## orthorhombic (Pca2_1) ZrO2(001) ferroelectric capacitor with Ti-terminated TiN(111) electrodes at zero bias, 8 cation planes thick, rock-salt TiN strained to fit the film, abrupt single-domain model, polarization counted from cubic fluorite, with 1/2 F added for each outermost cation at its top interface, polarized toward the top interface
r2SCAN+rVV10 results
remark: not checked against measurements; a band edge is near the Fermi level in r2SCAN+rVV10, so carriers may spill into the film in the reference capacitor; electrons in the film probably pin an interface's barrier in the reference capacitor
n-type Schottky barrier shift at the top interface with respect to the stoichiometric case: 0.58 eV

## Cu (copper) (Fm-3m), pair of substitutional Mn and P atoms on the Cu sublattice, 108-site cell, d_pair = 3.59 Å, site-to-site distance 3.57 Å, 4 host neighbors in common
RPBE on rescaled r2SCAN geometries results
remark: the same calculation in r2SCAN missed its lab check on indium's pairs in Cu and Ag
binding energy of the complex (positive if association is favoured): -0.017 eV

## theta-Al2O3 (C2/m), vacancy of O next to interstitial H, charge 0, spin 1/2, on the O site with 3 Al at a mean 1.79 Å, about Cs symmetry
DD-PBE0 on HSE06 geometries results
remark: this charge is never the stable one
total spin-up minus spin-down population of the Al atoms: 0.56 electrons
total spin-up minus spin-down population of the H atoms: 0.19 electrons
total spin-up minus spin-down population of the O atoms: 0.25 electrons

## Al(CH3)2Cp adsorbed on Al/Ru-terminated RuAl(110)
detailed balance with unit sticking on RPBE//rev-vdW-DF2 results
remark: the same calculation in rev-vdW-DF2 missed its lab check on binding energies; an adsorbate's ring lies on the surface, and has nearly left its metal; some starts fell apart, so it may be short-lived
lg(k_des/s⁻¹) at T = 200 °C: 9.7
lg(k_des/s⁻¹) at T = 300 °C: 11.6
lg(k_des/s⁻¹) at T = 400 °C: 12.9

## the reaction MoO2I2* → MoO2I* + I* on Mo(110) precovered with 10.7 CO per nm², 1.12 nm² cell
r2SCAN+rVV10//rev-vdW-DF2 results
remark: the same calculation in rev-vdW-DF2 missed its lab check on clean surfaces' barriers; the barrier may be too high, as the path starts above the reactants' lowest state; the saddle has no imaginary mode on a rigid slab; the layer rearranges into a higher form than its reference, and a lower one may exist
Ea,app (from the gas-phase reactant): -0.96 eV
change in transition-state energy from the clean surface, with both energies relative to the gas: 5.66 eV

## isolated slab with 5 metal-atom layers built from bulk non-polar Pbcn Hf0.5Zr0.5O2 in the (111) orientation, indices in the a, b, c = 4.9, 5.7, 5.2 Å setting, Hf/Zr alternating plane by plane, after adsorption of 2 H2O per side per 48 Å² cell
one-shot HSE06 on r2SCAN+rVV10 orbitals and geometries results
remark: the same calculation in r2SCAN+rVV10 missed its lab check; it may have no barrier to the lower form; only metastable
surface formation energy (mean of both faces, relative to the crystal and free H2O at 0 K): 0.24 J m-2

## W5Si3 (pentatungsten trisilicide) (I4/mcm), W5Si3 prototype, [100] tensile loading, all other stresses zero
RPBE results
remark: not checked against measurements
nominal tensile strain at the stress maximum: 17.5 %

## alpha-quartz silicon(IV) oxide, P–O defect pair (P_Si–O_i), net magnetization 1 μB (q = 0), 0 μB (q = -1), metastable geometry for q = 0
DD-r2SCAN results
remark: such values missed their lab check
0 K emission peak width (FWHM) for capture of a CBM electron by the 0 charge state: 0.60 eV
luminescence band width at 0 K for capture of a hole by the defect with charge -1: 0.62 eV

## cubic Y2O3 (Ia-3), Ge on Y's site next to interstitial H, charge -1, spin 1/2, on the Y site with 6 O at a mean 2.28 Å, about C1 symmetry
DD-PBE0 on HSE06 geometries results
remark: this charge is never the stable one
total spin-up minus spin-down population of the Ge atoms: 0.45 electrons
total spin-up minus spin-down population of the H atoms: 0.14 electrons
total spin-up minus spin-down population of the O atoms: 0.28 electrons
total spin-up minus spin-down population of the Y atoms: 0.12 electrons

## amorphous HfO2 on an amorphous InGa3Zn2O8 substrate, O vacancy (charge +2; 2.0 Å into the amorphous HfO2 from the interface; nearest its centre are O at 2.2 Å, O at 2.2 Å and Hf at 2.3 Å) in a stack
PBEsol on HSE06 geometries results
remark: atoms' shifts narrowly missed their lab check; one small model of the interface
defect-induced O 1s core-level binding energy shift (initial-state approximation, single atom at 2.5 Å from the defect centre, highest-valued of 3 groups there): 0.68 eV
initial-state Hf 4f XPS shift produced by the defect at a single atomic site 2.6 Å from its center: 0.71 eV
initial-state O 1s XPS shift produced by the defect at a single atomic site 2.7 Å from its center: 0.08 eV
initial-state Ga 2p XPS shift produced by the defect at a single atomic site 3.1 Å from its center: 0.22 eV
initial-state O 1s XPS shift produced by the defect at a single atomic site 3.1 Å from its center: 0.14 eV
initial-state O 1s XPS shift produced by the defect at a single atomic site 3.4 Å from its center: 0.20 eV

## Al3Sc (scandium trialuminide) (Pm-3m), Rh randomly substituted for Al, c = 2.9/100 per lattice site, or 4% relative to Al sites only
DFT-PBEsol results
N(EF): 0.36 states/(eV atom)

## diffusion of F toward the bulk at the Si/Ti-terminated Ti5Si3(0001) surface, F_ads → F_sub for the weakest-bound of 2 adatoms per cell (4.2 atoms nm⁻²), minimum-energy sites, subsurface site taken within the first 2.15 Å, coadsorbates staying on the surface
r2SCAN+rVV10 + harmonic transition-state theory on rescaled rev-vdW-DF2 geometries and vibrations results
remark: not checked against measurements; the slab may have a lower magnetic state; the saddle leads to a state with another adatom moved
log₁₀ rate constant (s⁻¹) at 200 °C: -5.6
log₁₀ rate constant (s⁻¹) at 300 °C: -2.4
log₁₀ rate constant (s⁻¹) at 400 °C: -0.3

## bilayer of GaSe-type GaInS2 (S-Ga-In-S from the bottom) sliding from AbbA BccB to AbbA CaaC stacking, sites labeled bottom to top, uppercase for anions and lowercase for cations
r2SCAN+rVV10 results
lattice constant (fixed at the monolayer value): 3.709 Å

## hydroxylated wurtzite ZnO(0001), with 5.6 bridging OH per nm², N atom (in C2H7InNO; bonded to 2 C and In, and to Zn of the surface) of the adsorbed product of the step O-In(NMe2)2* + H2O → O-In(NMe2)(OH)* + HNMe2 (earlier: In(NMe2)3 monomer binds at O-H and loses NMe2 as HNMe2), coverage 0.92 per nm²
r2SCAN+rVV10 results
remark: the slab has an unscreened polarization field; the product may have lower forms
nitrogen–carbon bond length: 1.47 Å
nitrogen–indium bond length: 2.21 Å
d(N–Zn_surf): 2.03 Å
height along the surface normal, measured from the adsorbate-free slab's topmost heavy atom: 0.9 Å

## TaF4–F bond-breaking step TaF5* → TaF4* + F* on Si-terminated TaSi2(10-12) with 6.5 CH3 nm⁻² preadsorbed, A = 1.53 nm²
RPBE//rev-vdW-DF2 results
remark: the surface itself rearranges; the layer rearranges into a higher form than its reference, and a lower one may exist; getting through the layer probably has a higher barrier; the reactant is unbound in this method, so this means little
energy barrier for the surface reaction from the adsorbed initial state: 1.41 eV

## aqueous cleavage of the Si-N bond of Si(SiH3)2(NH2)-NHSiH3 (a cluster model of silicon-rich nitride) by water (helped by H3PO4), associative attack at 1 molar etchant, with 3 more water molecules included explicitly
ωB97M-V/SMD//B3LYP-D4 results
remark: this method missed its lab check; no saddle was found, so a constrained structure stands in for it
electronic energy ΔE of the first TS (formation of the silicon-oxygen bond) with the isolated reactants as zero: -46.6 kJ/mol
electronic energy of the sixth transition state relative to the separated reactants, Si-N breaks: -76.8 kJ/mol

## short-circuited Pt(001)/BaTiO3(001)/Pt(001) capacitor with a tetragonal P4mm film, 17 cation planes thick, ending in TiO2, fcc Pt strained to fit the film, abrupt single-domain model, with Hf in place of all the outermost cations at its top interface, polarized toward the top interface, reached by spontaneous reversal from the opposite polarity
LDA on r2SCAN+rVV10 geometries results
remark: not checked against measurements; a band edge may be pinned at the Fermi level
normal component of the electric field within the film (negative if directed against the polarisation): 0.2 MV/cm

## H/Rh(100) with 0.9 H atoms nm⁻² adsorbed on the originally clean surface, removal of one surface atom as Rh(g), cell area 1.15 nm²
r2SCAN+rVV10 results
remark: not checked against measurements; an upper bound; its electronic state is in doubt
E_rem, lowest value among the sites found, any ligands sourced from the surface: 6.45 eV

## zinc-blende GaAs (F-43m), interstitial B, charge -1, no free-carrier scattering, 1e20 defects/cm³
HSE06 (partly with r2SCAN force constants) + T-matrix and Boltzmann transport results
remark: the same calculation in r2SCAN missed its lab check on dopants that give free carriers; the defect's scattering is probably a little low; from a small supercell, whose images affect the defect strongly
phonon thermal conductivity at 200 K: 21.7 W m-1 K-1
phonon thermal conductivity at 400 K: 13.7 W m-1 K-1
phonon thermal conductivity at 600 K: 10.4 W m-1 K-1

## AlN2Ti (I41/amd), Cd diffusion via vacancies, alloy with ordered site occupancy, diffusing atom at a N lattice site, forming a pair with a missing N atom
DFT-r2SCAN results
Q_Bader(Cd), lowest-energy state: -1.44 e
magnetic moment of Cd in the lowest-energy state: 0.01 μ_B
relaxation volume Ω_rel of the lowest-energy state: 19.1 Å³
shortest Cd-Al distance in the lowest-energy state: 2.25 Å
shortest Cd-Ti distance in the lowest-energy state: 2.40 Å
shortest Cd-N distance in the lowest-energy state: 2.81 Å

## elementary step AlH2* → AlH* + H* on the Al/Cu-terminated θ-CuAl2(101) surface
rev-vdW-DF2 results
remark: this method puts whole depositions too far uphill
energy change of the surface reaction, each species adsorbed on its own: -0.13 eV

## added carbon atom in amorphous Ir45Ta55, one supercell, lowest-energy site, neighbors Ta 2.11, Ta 2.14, Ta 2.19, Ta 2.22, Ta 2.34, Ta 2.42 Å
DFT-r2SCAN results
remark: a learned potential made the glass
C vibrational frequency (frozen host, lowest of three modes): 458 cm⁻¹
frequency of the second-lowest of the three carbon vibrational modes with the host held fixed: 605 cm⁻¹
C vibrational frequency (frozen host, highest of three modes): 679 cm⁻¹

## aqueous H2O2 + F⁻ oxidation of the Si–C bond of Si(OH)F2–CH3, a cluster model of low-κ OSG, nonconcerted oxidation, 3 additional explicit H₂O, 1 M preformed etchant complex
ωB97M-V/SMD//B3LYP-D4 results
remark: this method missed its lab check; probably too high, as this functional overestimates saddles with a long O-O bond
gas-phase electronic energy term in the Gibbs free energy barrier ΔG‡ at 25 °C: 29.2 kJ/mol
continuum solvation contribution to the Gibbs energy of activation at 25 °C: 49.0 kJ/mol
zero-point component ΔE_ZPE of the Gibbs activation energy at 25 °C: -1.5 kJ/mol
thermal enthalpy term in the activation free energy at 25 °C: -0.9 kJ/mol
entropic contribution (−TΔS‡) to the Gibbs free energy of activation at 25 °C: 53.7 kJ/mol

## monoclinic HfO2 (P21/c), La on Hf's site next to interstitial Li, charge 0
DFT-r2SCAN results
remark: such values missed their lab check
O 1s XPS binding energy shift from the pristine host (initial-state approximation, one atom 1.0 Å away from the defect center): -0.11 eV
O 1s XPS binding energy shift from the pristine host (initial-state approximation, one atom 2.2 Å away from the defect center): 0.06 eV
O 1s XPS binding energy shift from the pristine host (initial-state approximation, one atom 2.3 Å away from the defect center): -0.14 eV
O 1s binding energy shift from the defect-free crystal in the initial-state approximation, for one atom 2.6 Å from the defect centre (lower value of 2 site types at this distance): -0.25 eV
initial-state chemical shift of the oxygen 1s binding energy, referenced to the perfect lattice, for the atom with the higher value of 2 distinct kinds lying 2.6 Å from the centre of the defect: 0.03 eV
O 1s XPS binding energy shift from the pristine host (initial-state approximation, one atom 2.9 Å away from the defect center): -0.21 eV

## a-InZnO (In:Zn = 1:5), Zn atom (bonded to 4 O at 1.91 to 2.03 Å) (the highest in coupling of 3 such), non-defective cell, melt-quench realization 4
HSE06 on r2SCAN geometries results
remark: such values missed their lab check; a learned potential made the glass
electric quadrupole interaction constant C_Q(⁶⁷Zn): 26.5 MHz

## Rh(CH2CHCH2)(CO)2* → Rh(CO)2* + CH2CHCH2* on Al/Rh-terminated RhAl(110) with 15.8 Rh/nm² preadsorbed, A = 1.01 nm²
optB88-vdW//rev-vdW-DF2 results
remark: the same calculation in rev-vdW-DF2 missed its lab check on clean surfaces' barriers; the saddle is mainly another motion than the bond's breaking; it binds differently on the clean surface
change in transition-state energy from the clean surface, with both energies relative to the gas: 0.05 eV

## ordered Mg0.125Zn0.875Se (F-43m), Ge atom occupying a Mg lattice site (GeMg), chemically ordered alloy
r2SCAN with HSE06 band edges results
zero-phonon line for electron capture in charge state +2: 1.34 eV
lattice relaxation energy for electron capture by the +2 charge state: 0.53 eV
mean phonon energy of the q → q − 1 electron-capture transition with q = +2: 24 meV
lower bound on the Huang–Rhys factor S for electron capture in charge state +2: 22.1
configuration-coordinate crossing-point barrier for electron capture by the +2 charge state: 0.32 eV
300 K emission peak width (FWHM) for capture of a CBM electron by the +2 charge state: 0.40 eV

## SnF4(001) surface, reaction Sn(Me2amd)2* + F* + H(Me2amd)(g) → Sn(Me2amd)3* + HF(g) (Me2amd = N,N'-dimethylacetamidinate) at a top Sn atom (originally bonded to 6 F), cell area 1.65 nm²
RPBE//r2SCAN+rVV10 results
remark: not checked against measurements; a state may be metastable
reaction energy of ligand uptake: 1.23 eV

## a-InZnO (In:Zn = 1:1), In atom (neighbours O at 2.07, 2.10, 2.11, 2.13 and 2.24 Å; nearest metal In at 3.07 Å), non-defective cell, melt-quench realization 6
HSE06 ΔSCF on r2SCAN geometries results
remark: not checked against measurements; a learned potential made the glass
In 3d chemical shift in binding energy, referenced to the average of all In sites in the defect-free film: -0.22 eV

## the transition state of the gas-phase protolysis Ru(acac)3 + HI → Ru(acac)2I + Hacac, doublet path; Hacac: acetylacetone (enol), acac: acetylacetonate
ωB97X-D3(BJ) results
forming H–O bond length: 1.01 Å
Mayer bond order of the forming H-O bond: 0.79

## gaseous AlH2(SiH3), name: dihydrido(silyl)aluminium
binary-encounter-Bethe (BEB) theory on G0W0 levels//ωB97X-D3(BJ) results
remark: not checked against measurements
peak position of the electron-impact ionization cross section: 54 eV

## Al-doped MgZnO2 (Pmc2₁) with 3.12% of the Zn sites replaced by Al (6.6×10²⁰ cm⁻³), ordered alloy, periodically repeated neutral dopants, lattice constants fixed at the undoped r2SCAN values, no SOC
LAK on r2SCAN geometries results
remark: the same calculation in HSE06 missed its lab check
rigid-band optical effective mass of the undoped host along the a axis at the same electron density: 0.432 mₑ
m*_opt along b (rigid-band model of the undoped host at the same electron density): 0.449 mₑ
conductivity effective mass along c (pristine host, rigid-band model, same electron density): 0.442 mₑ